Pd₂CaSb (space group No. 62), Ba substituting for Ca, site fraction 1/8 by r2SCAN => DOS within ~0.4 eV of E_F 0.305 states/eV per atom
Ta₄Ti₃SiC₄ (space group No. 156), neutral Si-on-C antisite defect (site 2 of 4), periodic cell with 48 atoms by optPBE-vdW => DOS within ~0.4 eV of E_F 0.496 states/eV per atom
HfTa3V8 (space group P3m1), neutral Ta-on-V antisite (site 3 of 4), 36-atom cell by HSE12s => DOS within ~0.4 eV of E_F 0.983 states/eV per atom
Sn₆Sr₈SiGe (space group No. 42) by BEEF-vdW => DOS within ~0.4 eV of E_F 0.447 states/eV per atom
CoCrNb (space group No. 38), neutral Nb-on-Co antisite defect (next to 4 Co, 2 Cr and 6 Nb), periodic cell with 36 atoms by PBEsol => DOS within ~0.4 eV of E_F 1.194 states/eV per atom
WGeSi (space group Fmm2) by HSE06 => DOS within ~0.4 eV of E_F 0.100 states/eV per atom
Fe₂RuZr₃ (space group No. 123), neutral Ru vacancy, periodic cell with 24 atoms by HSE06 => DOS within ~0.4 eV of E_F 0.505 states/eV per atom, spin polarisation in the vicinity of the Fermi level -3.27 %, net spin magnetic moment per cell 9.418 μ_B, maximum spin magnetic moment on a single atom 2.434 μ_B
TaTi₃C₂ (space group No. 166) by TPSS => DOS within ~0.4 eV of E_F 0.676 states/eV per atom
PdMg₂H₄ (space group No. 139) by PBEsol (remark: doubtful: it relaxed to a cell whose proportions differ from the given one's by over 8%) => DOS within ~0.4 eV of E_F 0.108 states/eV per atom
Sn₄AgIr₃Ba₂ (space group No. 21), Al substituting for Sn (site 1 of 3), site fraction 1/12 by HSE06 => DOS within ~0.4 eV of E_F 0.560 states/eV per atom
AlB2-type tantalum diboride, Te substituting for B, site fraction 1/16 by r2SCAN => DOS within ~0.4 eV of E_F 0.339 states/eV per atom
Ni₂PtFe (space group No. 139), neutral Ni vacancy (site 2 of 2), periodic cell with 48 atoms by r2SCAN => DOS within ~0.4 eV of E_F 0.597 states/eV per atom, spin polarisation in the vicinity of the Fermi level -60.20 %, net spin magnetic moment per cell 61.17 μ_B, maximum spin magnetic moment on a single atom 3.372 μ_B
La12In3Al (space group P4/mmm), Y substituting for La (site 3 of 5), 1 in 24 by PBEsol => DOS within ~0.4 eV of E_F 1.207 states/eV per atom
dicopper telluride (space group No. 63), neutral Cu vacancy (11-fold site), periodic cell with 36 atoms by BEEF-vdW => DOS within ~0.4 eV of E_F 0.417 states/eV per atom
Ge3Si5C6 (space group Cm), neutral Si-on-Ge antisite (next to 2 C), 42-atom cell by TPSS => DOS within ~0.4 eV of E_F 0.119 states/eV per atom
Co₃WTi₄ (space group No. 123) by HSE06 => DOS within ~0.4 eV of E_F 0.644 states/eV per atom